Simulation summary

Within transition-state theory on optB88-vdW//r2SCAN+rVV10, tricarbonyl(trimethylenemethane)ruthenium adsorbed on a full inhibitor layer of 1,3-dimethylimidazol-2-ylidene (bound by IMe → C5H7N2* + ½ H2; 3.4 per nm²), less one molecule per cell, on bare Cu(111) slab (1.48 nm² periodic slab, gas held at 10 Pa) (remark: not checked against measurements; with estimated vibrations) is found to have a log10 of the equilibrium fractional coverage by the intact molecule, ignoring reactions (250 °C) of -8.0.
Tetrakis(dimethylamido)hafnium adsorbed on a full inhibitor layer of (dimethylamino)trimethylsilane (bound by SiMe3(NMe2) → SiC5H14N* + ½ H2; 2.0 per nm²), less one molecule per cell, on bare W(110) slab (1.48 nm² periodic slab, gas held at 10 Pa) was studied in transition-state theory on r2SCAN+rVV10 (remark: not checked against measurements; with estimated vibrations), where its log10 of the equilibrium fractional coverage by the intact molecule, ignoring reactions (250 °C) equals 0.0.
HfCl4 adsorbed on a full inhibitor layer of acetic acid (bound by AcOH + OH* → C2H3O2* + H2O; 3.4 per nm²) on amorphous SiO2 with 4.1 OH per nm² (1.45 nm² cell, gas at 10 Pa) was studied in transition-state theory on HSE06-D3(BJ)//r2SCAN+rVV10 (remark: not checked against measurements; one patch of a glass that a learned potential made; the slab has a lower form; with estimated vibrations), where its log10 of the equilibrium fractional coverage by the intact molecule, ignoring reactions (250 °C) equals -0.6.
Within transition-state theory on rev-vdW-DF2//r2SCAN+rVV10, (2,4-dimethylpentadienyl)(ethylcyclopentadienyl)ruthenium adsorbed on a full inhibitor layer of bis(dimethylamino)dimethylsilane (bound by SiMe2(NMe2)2 → SiC6H17N2* + ½ H2; 1.9 per nm²) on bare Ru(0001) slab (1.57 nm² periodic slab, gas held at 10 Pa) (remark: not checked against measurements; with estimated vibrations) is found to have a log10 of the equilibrium fractional coverage by the intact molecule, ignoring reactions (250 °C) of -9.3.
Bis(ethylcyclopentadienyl)ruthenium adsorbed on a full inhibitor layer of benzotriazole (bound by benzotriazole + NH2* → C6H4N3* + NH3; 3.4 per nm²), less one molecule per cell, on a-Si₃N₄ with an areal density of 4.3 per nm² for NH₂ and 4.3 per nm² for NH (1.16 nm² periodic slab, gas held at 10 Pa) was studied in transition-state theory on rev-vdW-DF2//r2SCAN+rVV10 (remark: not checked against measurements; one patch of a glass that a learned potential made; the slab has a lower form; with estimated vibrations), where its log10 of the equilibrium fractional coverage by the intact molecule, ignoring reactions (250 °C) equals -6.1.
Within transition-state theory on rev-vdW-DF2//r2SCAN+rVV10, MoO2Br2 adsorbed on a full inhibitor layer of (dimethylamino)trimethylsilane (bound by SiMe3(NMe2) + H* → SiC3H9* + C2H7N; 2.7 per nm²), less one molecule per cell, on a-Al₂O₃ with a surface OH coverage of 7.2 per nm² (1.11 nm² periodic slab, gas held at 10 Pa) (remark: not checked against measurements; one patch of a glass that a learned potential made; the slab has a lower form; with estimated vibrations) is found to have a log10 of the equilibrium fractional coverage by the intact molecule, ignoring reactions (400 °C) of -4.2.
Within transition-state theory on optB88-vdW//r2SCAN+rVV10, MoCl5 adsorbed on a full inhibitor layer of pinacolborane (bound by HBpin → BC6H12O2* + ½ H2; 2.6 per nm²), less one molecule per cell, on bare Mo(110) slab (1.54 nm² periodic slab, gas held at 10 Pa) (remark: not checked against measurements; with estimated vibrations) is found to have a log10 of the equilibrium fractional coverage by the intact molecule, ignoring reactions (400 °C) of 0.0.
Within transition-state theory on r2SCAN+rVV10, tetrakis(dimethylamido)molybdenum adsorbed on a full inhibitor layer of acetic acid (bound by AcOH → C2H3O2* + ½ H2; 5.6 per nm²) on bare TiN(100) (1.78 nm² cell, gas at 10 Pa) (remark: not checked against measurements; its electronic state is in doubt; with estimated vibrations) is found to have a log10 of the equilibrium fractional coverage by the intact molecule, ignoring reactions (250 °C) of -10.4.
Tetrakis(tert-butoxo)hafnium adsorbed on a-TiO₂ with a surface OH coverage of 4.1 per nm² (1.46 nm² periodic slab, gas held at 10 Pa) was studied in transition-state theory on optB88-vdW//r2SCAN+rVV10 (remark: not checked against measurements; crowded by its periodic images; one patch of a glass that a learned potential made), where its log10 of the equilibrium fractional coverage by the intact molecule, ignoring reactions (250 °C) equals 0.0.
Tetrakis(dimethylamido)hafnium adsorbed on a full inhibitor layer of butylamine (bound by BuNH2 + OH* → C4H10N* + H2O; 4.2 per nm²), less one molecule per cell, on amorphous HfO2 with 6.7 OH per nm² (1.19 nm² cell, gas at 10 Pa) was studied in transition-state theory on HSE06-D3(BJ)//r2SCAN+rVV10 (remark: not checked against measurements; one patch of a glass that a learned potential made; the adsorbed precursor has a lower state, perhaps behind a barrier; with estimated vibrations), where its log10 of the equilibrium fractional coverage by the intact molecule, ignoring reactions (250 °C) equals -7.4.
MoCl5 adsorbed on model native oxide of Cu: Cu₂O(100), bridging OH coverage 5.6 per nm² (1.43 nm² periodic slab, gas held at 10 Pa) was studied in transition-state theory on optB88-vdW//r2SCAN+rVV10 (remark: not checked against measurements; an electron probably moves on adsorption; includes a rearrangement of the surface), where its log10 of the equilibrium fractional coverage by the intact molecule, ignoring reactions (250 °C) equals 0.0.
Tricarbonyl(trimethylenemethane)ruthenium adsorbed on a full inhibitor layer of butanethiol (bound by BuSH + OH* → C4H9S* + H2O; 5.2 per nm²) on a-InGaZnO₄ with a surface OH coverage of 6.9 per nm² (1.16 nm² periodic slab, gas held at 10 Pa) was studied in transition-state theory on optB88-vdW//r2SCAN+rVV10 (remark: not checked against measurements; one patch of a glass that a learned potential made; the slab has a lower form; with estimated vibrations), where its log10 of the equilibrium fractional coverage by the intact molecule, ignoring reactions (250 °C) equals -7.3.